{"formula": "AlCu2Zr", "sg": "P6_3/mmc, hexagonal", "xc": "DFT-PBEsol", "remark": "without LO-TO splitting", "highest-frequency Γ mode without LO–TO splitting [1/cm]": 329}